Calculated properties

We ran r2SCAN on HfNS (space group P-3m1) and found that its magnetization M is 0.00 Bohr magnetons per atom.
We ran r2SCAN+rVV10 on monoclinic ScCs3Cl6 (space group P2_1/c) and found that its magnetization M is 0.00 Bohr magnetons per atom.